Q: What does hybrid DFT (HSE06) give for Ga in R-3m (at 2 GPa)?
A: The density of states within about 0.4 eV of the Fermi level is 0.171 states/eV per atom.